First-principles data

r2SCAN+rVV10 predicts that the reaction O-[C3H9Si]* + Mo(NMe2)4 → O-Mo(NMe2)3* + [C3H9Si]NMe2 (Mo(NMe2)4 = tetrakis(dimethylamido)molybdenum) at a full inhibitor layer of (dimethylamino)trimethylsilane (bound by SiMe3(NMe2) + H* → SiC3H9* + C2H7N; 2.8 per nm²) on non-crystalline SiO2 with 4.1 surface OH groups per square nanometer (1.45 nm² surface unit cell) (remark: one patch of a glass that a learned potential made; the slab has a lower form) has a net Bader charge of the reacting O atom at the TS of -1.57 e, a net Bader charge of the reacting Si atom at the TS of 2.94 e, a net Bader charge of the reacting Mo atom at the TS of 1.92 e and a net Bader charge of the reacting N atom at the TS of -1.39 e.